Simulation summary

According to GFN1-xTB (tight binding), WMoS4 (P-6m2) (-1% uniaxial strain along [11-20]) (remark: doubtful: it relaxed to a cell whose proportions differ from the given one's by over 8%) has a hole mass (harmonic mean over directions) of 0.744 m_e, an energy relative to the unstrained cell of 0.937 meV/atom and a uniaxial stress, positive in tension of -1.742 GPa.